Calculated properties

Sr4O3 [P-43m] | DFT-r2SCAN (remark: doubtful: two programs disagree under PBEsol) | average distance from each atom to its closest neighbor 2.431 Å
SrPd2Al [R-3m], (11-20) facet, d_slab = 8.7 Å | r2SCAN+rVV10 | specific surface energy 1.24 J m-2